DFT results

r2SCAN+D3(BJ) run on C4N5S3 (space group P-1), +2% biaxial strain parallel to (100) finished: density of states within about 0.4 eV of the Fermi level = 0.179 states/eV per atom, energy relative to the unstrained cell = 0.891 meV/atom, mean in-plane stress, positive in tension = 0.535 GPa